DFT results

When Al at the Ge position (4-fold site) in CaBe$_{2}$Ge$_{2}$ (Cmme) (substituted fraction x = 1/12) is calculated with GGA-PBE, the substitution energy is 0.03 eV. When dinickel silicide(110) (Fm$\bar{3}$m) (5.6 Å thick film) is calculated with GGA-PBEsol, the density of states within about 0.2 eV of the Fermi level is 0.387 states/eV per atom. When N substituting for O in NaReO4 (I41/a) (6.25% N) is calculated with r2SCAN meta-GGA (remark: doubtful), the largest spin moment on one atom is 0.523 μB. When HfTaNbC$_{3}$(110) (I4mm) (4.5 Å thick film) is calculated with GGA-PBE, the surface energy is 1.71 J/m2. We ran r2SCAN meta-GGA on MgZnBi4O12 (Pm) and found that its mean electron effective mass is 0.34 m_e. When tin(IV) selenide(110) (I$\bar{4}$2d) (8.2 Å thick film) is calculated with r²SCAN+rVV10 (remark: doubtful: it includes the strain energy of another functional's geometry), the surface energy is 0.64 J/m2. We ran LDA (VWN) on B2 iron monoaluminide(110) (10.1 Å thick film) (remark: doubtful: it includes the strain energy of another functional's geometry) and found that its surface energy is 2.53 J/m2. When a free-standing 2D crystal of 2H-tin(IV) sulfide (3L) is calculated with PBE+D3(BJ), the hole mass (harmonic mean over directions) is 1.783 m_e.